Compound; Space group; System; Method; Remark; Formation enthalpy [eV atom⁻¹]
ordered In0.5Ga1.5BN3; No. 156; -; PBE; doubtful: it includes the strain energy of another functional's geometry; -0.17
Nb4CS3; No. 156; -; PBE; doubtful: it includes the strain energy of another functional's geometry; -0.79
Li3In2CoO6; No. 12; -; LDA; doubtful: it includes the strain energy of another functional's geometry; -1.93
Li3Cu5O4; No. 5; -; PBEsol; -; -0.93
HfVSiGe; Pmm2; -; SevenNet-l3i5 (machine-learned potential); doubtful: it relaxed to a cell whose proportions differ from the given one's by over 8%; -0.37
LiAuSb; No. 129; -; r2SCAN; -; -0.24
Mg3Cd2ZnSe6; No. 1; ordered P1 structure with 50% unlike-atom pairs; PBEsol; -; -0.90
Al4AsSb3; P3m1; -; rSCAN; doubtful: it includes the strain energy of another functional's geometry; -0.32